DFT results

Q: What does B3LYP-D4/C-PCM give for the third transition state in the aqueous cleavage of the Si-N bond of Si(NH2)2F-NHSiH3 (a cluster model of silicon nitride) by water (3 further explicit waters, in pure water, associative path; at this point: H transfer)?
A: The Si-N distance (bond to the leaving group) is 1.887 Å and the magnitude of the imaginary frequency is 893 cm-1.